Crystal & Symmetry & Case & Method & Remark & Result \\
\hline
Al$_4$GaP$_5$ & No. 8 & +2% biaxial strain in the (001) plane, other dimensions held & PET-OMAD-S+D3(BJ) (machine-learned potential) & - & strain energy per atom 9.642 meV per atom; mean biaxial stress (tension positive) 3.720 GPa \\
Mg$_2$O$_3$Zn & No. 164 & +2% biaxial strain in the (0001) plane & rigid-ion Morse (force field) & - & strain energy per atom 6.882 meV per atom; mean biaxial stress (tension positive) 4.697 GPa \\
wurtzite-derived zinc silicon nitride & - & -1% uniaxial strain along [001] & PET-MAD-S 1.6 (machine-learned potential) & - & strain energy per atom 1.272 meV per atom; uniaxial normal stress (compression negative) -3.927 GPa \\
Al$_3$As$_2$P & No. 156 & +1.5% biaxial strain in the (0001) plane & PBE+D3(BJ) & - & strain energy per atom 5.192 meV per atom; mean biaxial stress (tension positive) 2.465 GPa \\
lanthanum dititanate pyrochlore & - & -1% biaxial strain in the (001) plane & r²SCAN & - & strain energy per atom 2.620 meV per atom; mean biaxial stress (tension positive) -3.296 GPa \\
CrGe$_4$Mn$_3$ & No. 146 & -2.4% uniaxial strain along [0001] & PET-OMat-S (machine-learned potential) & - & strain energy per atom 5.384 meV per atom; uniaxial normal stress (compression negative) -5.045 GPa \\
Bi$_3$N$_8$V$_3$ & No. 6 & +2.4% uniaxial strain along [100], other dimensions held & SevenNet-0 (machine-learned potential) & doubtful: it relaxed to a cell whose proportions differ from the given one's by over 8% & strain energy per atom 1.404 meV per atom; uniaxial normal stress (compression negative) 1.051 GPa \\
As$_5$GaIn$_5$P & No. 156 & -1.5% biaxial strain in the (0001) plane & GGA-PBEsol & - & strain energy per atom 4.823 meV per atom; mean biaxial stress (tension positive) -1.928 GPa \\